Computed values

formula & space group & case & theory & remark & result & experimental value \\
\hline
Bi1 Cu2 Np1 O2 S2 & P4mm & - & hybrid DFT (HSE06) & - & theoretical direct gap E_g^dir 1.17 eV & - \\
Au1 Ce1 H1 Si1 & P-3m1 & - & DFT (r2SCAN) & - & principal EFG component V_zz at the Au site 32.7 ×10²¹ V/m²; electric field gradient asymmetry η at the gold nucleus 0.01; size of the Au NMR quadrupolar coupling C_Q 432 MHz; highest ν_NQR(Au) 216 MHz & - \\
Au1 Rh5 Zr6 & Immm & Au-197 Mossbauer data & DFT (r2SCAN) & - & ΔE_Q(Au) -0.44 mm/s; principal EFG component V_zz at the Au site -4.12 ×10²¹ V/m²; electric field gradient asymmetry η at the gold nucleus 0.30 & - \\
Ce1 Pt6 Th1 & P4/mmm & - & DFT (r2SCAN) & - & mean Bader atomic volume of cerium 16.0 Å3; mean Bader atomic volume of thorium 17.4 Å3; mean Bader atomic volume of platinum 18.9 Å3 & - \\
calcium closo-dodecaborate & C2/c & free carriers (electrons) & HSE06 + spin-orbit coupling & - & S at carrier concentration 1e+21 cm⁻³ and T = 300 K -22 uV/K & - \\
Zr2Au & I4/mmm & neutral Zr vacancy, Zr-rich & DFT (r2SCAN) & ends as Au on Zr's site beside a vacancy of Au & defect formation enthalpy ΔH_f 2.36 eV & - \\
dichromium carbide & P-3m1 & - & r2SCAN + spin-orbit coupling & - & MAE per unit volume 0.24 MJ/m³; magnetic anisotropy energy (MAE) 0.022 meV per magnetic atom & - \\
CuInTe2 & I-42d & on the r2SCAN+rVV10 structure & G0W0@HSE06 & - & theoretical direct gap E_g^dir 1.23 eV & band gap = 0.95 eV (chalcopyrite, 298 K) \\
Al4 Au1 Ge2 Sc1 & R-3m & Au-197 Mossbauer data & DFT (r2SCAN) & - & ΔE_Q(Au) 0.93 mm/s; principal EFG component V_zz at the Au site 8.73 ×10²¹ V/m²; electric field gradient asymmetry η at the gold nucleus 0.00 & - \\
Ge6 La5 & Cmmm & - & DFT (r2SCAN) & - & d_NN(Ge–Ge) 2.49 angstrom; first-neighbor distance r(La–Ge) 3.13 angstrom & - \\
Bi2AuF12 & P-1 & - & r2SCAN+rVV10 & - & size of the Au NMR quadrupolar coupling C_Q 319 MHz; highest ν_NQR(Au) 160 MHz & - \\
CrRh2Pt8 & C2/m & - & r2SCAN + spin-orbit coupling & - & Cr orbital magnetic moment (spin quantization axis along [−0.01 0 1]) 0.118 μ_B; Rh orbital magnetic moment (spin quantization axis along [−0.01 0 1]) 0.009 μ_B; μ_orb of Rh (spins ∥ b) 0.014 μ_B & - \\
Al1 Cu1 Ir2 Zn2 Zr3 & Amm2 & Ir-193 Mossbauer data & DFT (r2SCAN) & - & ΔE_Q(Ir) 5.87 mm/s; principal EFG component V_zz at the Ir site 38.0 ×10²¹ V/m²; electric field gradient asymmetry η at the iridium nucleus 0.13 & - \\
tetragonal SnO(001)/cubic InP(100) interface & - & - & r2SCAN+rVV10 & - & dipole potential step across the interface -0.72 eV & - \\
PuNF & P4/nmm & - & DFT (r2SCAN) & - & average Pu Bader charge 2.25 e; average N Bader charge -1.43 e; average F Bader charge -0.81 e & - \\
La4 O7 Se3 Si2 & I41/amd & N at the O position, lattice site 8e (0, 0.25, 0.14), growth environment where the defect forms most readily & r2SCAN with HSE06 band edges & - & defect formation energy at mid-gap 0.38 eV & - \\